MoSe4W (P-6m2, No. 187), neutral point defect Mo(W), 24-atom supercell, referenced to the pure elements by PBE+rVV10L (remark: doubtful: it includes the strain energy of another functional's geometry) => formation energy -0.41 eV